Calculated properties

According to r2SCAN, the (110) facet of AuZn$_4$Ga [P4/mmm] (7.3 Å thin film) (remark: doubtful) has a density of states within about 0.2 eV of the Fermi level of 0.233 states/eV per atom. According to r²SCAN+D3(BJ), a two-dimensional structure of RhAg2Cl6 [No. 148] (1-layer) has a density of states within about 0.2 eV of the Fermi level of 1.302 states/eV per atom. According to PBEsol, the (100) facet of C49 zirconium disilicide (9.2 Å thin film) has a density of states within about 0.2 eV of the Fermi level of 0.546 states/eV per atom. At the r²SCAN+SOC level, the (11-20) facet of BaCuSi [P-6m2] (6.2 Å thin film) shows a density of states within about 0.2 eV of the Fermi level of 0.654 states/eV per atom. At the PBEsol level, the (110) surface of Ca5Pd4Ag [P4/mmm] (5.0 Å film) shows a density of states within about 0.2 eV of the Fermi level of 0.414 states/eV per atom. At the r2SCAN level, the (100) surface of Hf8Sn [I4/mmm] (9.5 Å film) (remark: doubtful) shows a density of states within about 0.2 eV of the Fermi level of 1.090 states/eV per atom. According to HSE06, the (110) facet of Ag$_2$Cu$_3$ [P4/mmm] (7.9 Å thin film) (remark: doubtful) has a density of states within about 0.2 eV of the Fermi level of 0.283 states/eV per atom. At the r2SCAN level, the (11-20) surface of IrRhNi2Al4 [R-3m] (4.2 Å film) shows a density of states within about 0.2 eV of the Fermi level of 0.547 states/eV per atom.